Task: estimate the B2GP-PLYP-D3(BJ)//ωB97X-D3(BJ) result for the gas-phase dissociative ionization e⁻ + ZnMe(dmae) → Zn(dmae)⁺ + CH3 + 2 e⁻ (dmae: 2-dimethylaminoethoxo) (remark: not checked against measurements).
Answer: thermodynamic threshold (T = 0 K) 9.65 eV